Computed values

| compound | space group | system | theory | result |
|---|---|---|---|---|
| Bi(SO4)F | C2/m | - | hybrid DFT (HSE06) | computed direct band gap 5.69 eV |
| Co3YGeB(10-12) | P6/mmm | - | DFT (r2SCAN) | surface formation energy 2.08 J/m2 |
| SrLi2SiTe4(100) | I-42m | - | DFT (r2SCAN) | valence band maximum below the vacuum level 5.83 eV |
| Zr2CrS4 | C2/m | - | DFT (r2SCAN) | compression modulus 69 GPa |
| PtVO4 | I41md | transition: Néel | HSE06 fit to orders | paramagnetic Curie temperature θ_p by energy-mapping analysis with HSE06 4 K |
| TiMg4N4 | P-1 | - | DFT (r2SCAN) | formation energy from the elements -1.17 eV/atom |
| C22H4O2F8 | P-1 | - | HSE06+D3 | total magnetic moment per atom 0.00 μ_B/atom |
| BeSiAsP | Cc | - | r2SCAN+rVV10 | density ρ 3.36 g/cm³; energy relative to competing phases 3 meV/atom; cohesion energy 4.20 eV/atom |
| Ir3Sc4(10-11) | R-3 | - | DFT (r2SCAN) | work function 3.21 eV |
| Pb3HgZr5 | P63/mcm | - | DFT (r2SCAN) | cell volume per atom 22.8 Å^3/atom |
| Ca5Sb3(0001) | P63/mcm | - | r2SCAN+rVV10 | work function 2.27 eV |
| Sc2Ba2O5 | Ima2 | - | DFT (r2SCAN) | cell volume per atom 16.3 Å^3/atom |